Computed values

Task: estimate the r2SCAN result for HfNbSi$_{2}$C$_{4}$ [No. 6] (1 + 1 superlattice).
Answer: volume 12.2 Å3/atom

Task: estimate the PBEsol result for LaLuV$_{2}$O$_{8}$ [No. 119] (1 + 1 superlattice).
Answer: volume 13.8 Å3/atom